AlGaAs2(100) [P-4m2] [zincblende (110)] grown on K2O(111) [Fm-3m] by r2SCAN+rVV10 with HSE06 band edges → E_v(film) - E_v(substrate) -0.53 eV, E_c(film) - E_c(substrate) -1.99 eV
CdSnP2(110) [I-42d] grown on MgGeAs2(110) [I-42d] by r2SCAN+rVV10 with HSE06 band edges (remark: not checked against measurements) → E_v(film) - E_v(substrate) -0.02 eV, E_c(film) - E_c(substrate) -0.34 eV
CdTe(110) [F-43m] grown on BaB2Se6(001) [Cmce] by r2SCAN+rVV10 with HSE06 band edges → E_v(film) - E_v(substrate) 0.53 eV, E_c(film) - E_c(substrate) -0.77 eV
MgGeAs2(110) [I-42d] grown on MgSiAs2(110) [I-42d] by r2SCAN+rVV10 with dielectric-dependent hybrid r2SCAN band edges (remark: not checked against measurements) → E_v(film) - E_v(substrate) 0.23 eV, E_c(film) - E_c(substrate) -0.06 eV
F-43m ZnSe(100) on P-4m2 AlInP2(001) [zincblende (100)], fit 4 by r2SCAN+rVV10 (remark: not checked against measurements) → E_v(film) - E_v(substrate) 0.16 eV, E_c(film) - E_c(substrate) 0.13 eV
MoTe2(0001) [P63/mmc] grown on BaCO3(001) [Pnma] by r2SCAN+rVV10 with HSE06 band edges → E_v(film) - E_v(substrate) 0.73 eV, E_c(film) - E_c(substrate) -4.32 eV
Ba3P14(011) [P21/c] grown on Cu2MgSiSe4(010) [Pmn21] by r2SCAN+rVV10 with HSE06 band edges → E_v(film) - E_v(substrate) -0.01 eV, E_c(film) - E_c(substrate) 0.31 eV
Pm-3m SrTiO3(110) on Fdd2 Sr3P4(010) by r2SCAN+rVV10 with HSE06 band edges → E_v(film) - E_v(substrate) -2.77 eV, E_c(film) - E_c(substrate) -0.93 eV
CdSe(110) [F-43m] grown on ZnSnAs2(110) [I-42d] by r2SCAN+rVV10 (remark: not checked against measurements) → E_v(film) - E_v(substrate) -0.85 eV, E_c(film) - E_c(substrate) -0.21 eV
R-3m Al4C3(0001) on F-43m InSb(111)A by r2SCAN+rVV10 with HSE06 band edges → E_v(film) - E_v(substrate) -1.59 eV, E_c(film) - E_c(substrate) 0.47 eV
AlGaN2(100) [Pmc21] [wurtzite (11-20)] grown on La2Si2O7(011) [P21/c] by r2SCAN+rVV10 with HSE06 band edges → E_v(film) - E_v(substrate) 1.55 eV, E_c(film) - E_c(substrate) -1.01 eV
MoS2(0001) [P63/mmc] grown on MgO2H2(0001) [P-3m1] by r2SCAN+rVV10 with HSE06 band edges → E_v(film) - E_v(substrate) 0.28 eV, E_c(film) - E_c(substrate) -4.82 eV
LaOF(100) [P4/nmm] grown on Ga2O3(100) [C2/m] by r2SCAN+rVV10 with HSE06 band edges → E_v(film) - E_v(substrate) 0.55 eV, E_c(film) - E_c(substrate) 2.77 eV
Ca3PN(110) [Pm-3m] grown on YScO3(001) [Pnma] by r2SCAN+rVV10 with HSE06 band edges → E_v(film) - E_v(substrate) 4.23 eV, E_c(film) - E_c(substrate) -0.46 eV
Pnma Sb2S3(100) on P-3m1 CaMg2Sb2(0001) by r2SCAN+rVV10 with HSE06 band edges → E_v(film) - E_v(substrate) -1.55 eV, E_c(film) - E_c(substrate) -0.94 eV
AlInN2(010) [Pmc21] [wurtzite (10-10)] grown on Lu2O3(100) [Ia-3] by r2SCAN+rVV10 with HSE06 band edges → E_v(film) - E_v(substrate) 1.04 eV, E_c(film) - E_c(substrate) -2.17 eV
ScAl3C3(10-10) [P63/mmc] grown on InGaN2(010) [Pmc21] [wurtzite (10-10)] by r2SCAN+rVV10 with HSE06 band edges → E_v(film) - E_v(substrate) 1.54 eV, E_c(film) - E_c(substrate) 0.68 eV
HfO2(110) [Fm-3m] grown on Sr3GeO(100) [Pnma] by r2SCAN+rVV10 with HSE06 band edges → E_v(film) - E_v(substrate) -4.45 eV, E_c(film) - E_c(substrate) 0.33 eV
SbI3(01-12) [R-3] grown on CuInSe2(101) [I-42d] by r2SCAN+rVV10 with HSE06 band edges → E_v(film) - E_v(substrate) -0.73 eV, E_c(film) - E_c(substrate) 0.72 eV
Zn2SnO4(010) [Imma] [spinel (110)] grown on GeTe(11-20) [R3m] by r2SCAN+rVV10 with HSE06 band edges → E_v(film) - E_v(substrate) -2.80 eV, E_c(film) - E_c(substrate) -0.69 eV
Pnma SrIn2O4(001) on I4/mmm Cs2HgO2(001) by r2SCAN+rVV10 with HSE06 band edges → E_v(film) - E_v(substrate) -0.74 eV, E_c(film) - E_c(substrate) -0.66 eV
Pr2O3(100) [Ia-3] grown on La4Ti3O12(10-14) [R-3] by r2SCAN+rVV10 with HSE06 band edges (remark: 4f levels left out) → E_v(film) - E_v(substrate) 0.25 eV, E_c(film) - E_c(substrate) 0.80 eV
ZnS(110) [F-43m] grown on ZnGeP2(110) [I-42d] by r2SCAN+rVV10 with HSE06 band edges (remark: not checked against measurements) → E_v(film) - E_v(substrate) -1.23 eV, E_c(film) - E_c(substrate) 0.30 eV
CdS(100) [F-43m] grown on CdGeAs2(100) [I-42d], coincidence cell 3 by r2SCAN+rVV10 (remark: not checked against measurements) → E_v(film) - E_v(substrate) -1.60 eV, E_c(film) - E_c(substrate) -0.20 eV
InAs(110) [F-43m] grown on InP(110) [F-43m] by HSE06 → E_v(film) - E_v(substrate) 0.43 eV
RuTe2(110) [Pa-3] grown on AlP(110) [F-43m] by r2SCAN+rVV10 with HSE06 band edges → E_v(film) - E_v(substrate) 0.13 eV, E_c(film) - E_c(substrate) -1.43 eV
MoSe2(0001) [P63/mmc] grown on AlInN2(100) [Pmc21] [wurtzite (11-20)] by r2SCAN+rVV10 with HSE06 band edges → E_v(film) - E_v(substrate) 0.23 eV, E_c(film) - E_c(substrate) -0.89 eV
Ag2MoO4(110) [Fd-3m] grown on RbCl(110) [Fm-3m] by r2SCAN+rVV10 with HSE06 band edges → E_v(film) - E_v(substrate) 1.05 eV, E_c(film) - E_c(substrate) -1.75 eV
I-42d AgInSe2(101) on I-42d AgGaTe2(101), fit 2 by r2SCAN+rVV10 (remark: not checked against measurements) → E_v(film) - E_v(substrate) -0.50 eV, E_c(film) - E_c(substrate) -0.77 eV
Fd-3m Ge(111) on Fd-3m Si(111) by HSE06 (remark: not checked against measurements) → E_v(film) - E_v(substrate) 0.83 eV, E_c(film) - E_c(substrate) 0.41 eV [measured: the interface of Si with Ge: valence band offset = 0.81 eV (Ge's edge is the higher, (001) face, pseudomorphic, Ge strained to cubic Si, in situ XPS), conduction band offset = 0.24 eV (in size, 298 K, n-Ge on p-Si heterojunction, capacitance-voltage)]
ScAlO3(001) [Pnma] grown on BaMg2P2(10-11) [P-3m1] by r2SCAN+rVV10 with HSE06 band edges → E_v(film) - E_v(substrate) -2.85 eV, E_c(film) - E_c(substrate) 1.93 eV
AgAlSe2(101) [I-42d] grown on CdGeAs2(101) [I-42d], coincidence cell 2 by r2SCAN+rVV10 with HSE06 band edges (remark: this method missed its lab check) → E_v(film) - E_v(substrate) -1.51 eV, E_c(film) - E_c(substrate) 0.35 eV